- GaN, vacancy on the N sublattice paired with Ga-site B, spin state with total moment 0 μB for defect charge +3 and 1 μB for defect charge +2: HISS (remark: one charge is never the lowest (negative U); such barriers missed their lab check, and real ones can be far lower) Marcus barrier height for electron trapping at the defect with charge +3 0.61 eV, classical hole trapping barrier from configuration-coordinate potential energy curves, defect charge +2 before capture 0.02 eV, nonradiative hole capture barrier in the Marcus approximation, charge state +2 before capture 0.02 eV
- 2H-MoS₂:Br (P63/mmc, [Br] = 3.7×10²⁰ cm⁻³, 1% of S sites), bulk van der Waals crystal, ordered neutral dopants, lattice fixed at undoped-host r2SCAN+rVV10 values, m (Cs) site, without spin-orbit coupling: TASK on r²SCAN+rVV10 geometries (remark: not checked against measurements; another form is close in energy, and other methods may prefer it) energy shift of the top of the valence band on doping, with the cores of the host atoms lined up -0.006 eV, spectral weight retained by the valence band edge 99 %, proportion of the VBM wavefunction residing on Br 0.1 %, difference in valence band edge energy between spin channels (minority minus majority) 0.013 eV, shift of the conduction band minimum on doping, referenced to the host atomic cores -0.018 eV, retained spectral weight at the conduction band minimum (CBM) 66 %
- α-cristobalite SiO₂(101) with 4.9 Q³ silanols/nm², I atom (in a molecule with no bond to the surface; bonded to 5 F) of intact adsorbed IF5, surface concentration Γ = 0.61 nm⁻²: r²SCAN+rVV10 d_min(I–F) 1.83 angstrom, longest I–F bond length 1.95 angstrom, perpendicular height above the outermost heavy atom of the adsorbate-free substrate 1.7 angstrom
- (0001) surface of β-Si₃N₄ bearing 6.0 NH₂ and 6.0 NH per square nanometer, band of the N-H stretch of weakly hydrogen-bonded NH bonded to two Si (one mode per cell) at the reacting site after the step N-H* + Hf(OMe)4 → N-Hf(OMe)3* + MeOH, 1.5 nm² surface cell: r²SCAN+rVV10 (remark: the product may have lower forms) average length of the stretching bonds 1.016 angstrom, longitudinal interatomic force constant (Cartesian IFC) of the bond 40.1 eV/Å², H···N hydrogen-bond length 2.59 angstrom
- S diffusion along the coincidence interface of Mo(110) with Ti-terminated TiN(111), 14:13 coincidence cell, rotation angle 0.8°, TiN strained by 0.2% and -2.7%: RPBE (remark: the same calculation in r2SCAN missed its lab check; an idealized interface) energy of substitutional S above the most favourable S configuration there 0.00 eV, S interstitial(cy) energy relative to the S ground-state configuration there 0.03 eV
- rutile SnO2 (space group P42/mnm), Re on Sn's site, charge +2, spin 1/2, about D2h symmetry, nucleus: Sn with 6 O at 2.04 to 2.17 Å, 3.76 Å from the atom with the most spin, mean of 4 alike: r²SCAN on HSE06 geometries (remark: the isotropic part lacks core polarization) a_iso(¹¹⁹Sn) -107 MHz, anisotropic ¹¹⁹Sn hyperfine coupling constant b (A∥ = a + 2b) -5.25 MHz
- Ti₂AlN (space group P6₃/mmc), V_Al–O complex, O in 3-fold Ti coordination: r²SCAN (remark: rough, from a coarse k-mesh) Ω_rel 2.2 Å³
- monoclinic HfO₂ (space group P2₁/c), Hf-site La paired with O-site C, O site, CN = 4 (Hf), d_avg = 2.20 Å, M = 1 μB (q = -2), 0 μB (q = -3), metastable at q = -3: DD-r²SCAN (remark: the pair isn't bound at some charges; such values missed their lab check) emission FWHM at 0 K for electron capture in charge state -2 0.47 eV
- Si, interstitial Li paired with the vacancy, charge +1, spin 1, about C3v symmetry, nucleus: Si with 4 Si at 2.36 to 2.37 Å, 3.69 Å from the atom with the most spin, mean of 3 alike: PBEsol on HSE06 geometries spin density integrated over the atom's Voronoi cell 0.032 electrons
- interstitial In near the a-SiO₂/a-InGaZnO₄ interface (model 2), 0.6 Å inside a-SiO₂ from interface 1, O coordination number 6 (q = +3) and 6 (q = +1): r²SCAN (remark: one site in one model; one charge is only metastable; includes a wider rearrangement of the stack; not converged with the cell's size; the same calculation in HSE06 missed its lab check) thermodynamic transition level ε(+3/+2) relative to the valence band maximum of amorphous InGaZnO₄ 2.28 eV, thermodynamic transition level ε(+3/+1) relative to the valence band maximum of amorphous InGaZnO₄ 1.61 eV
- MoO₂Br₂* + SiH₃* → MoO₂Br* + SiH₃Br* step on the (110) surface of Mo₅Si₃ with Si termination: r²SCAN+rVV10//rev-vdW-DF2 (remark: this method puts whole depositions too far uphill) ΔrE for separately adsorbed species 0.26 eV
- the reaction HCOOH* → HCOO* + H* on Ru(10-15) precovered with 5.9 C2H5 per nm², 1.35 nm² cell: harmonic transition-state theory on rev-vdW-DF2 (remark: this method missed its lab check on clean surfaces' barriers; the layer rearranges into a lower form than its reference; the layer rearranges into a higher form than its reference, and a lower one may exist; the layer has a lower arrangement that the search missed; the search may have missed a lower arrangement of the layer) lg(k_rev/s⁻¹) at 300 °C, site-normalised, unit coverages 2.1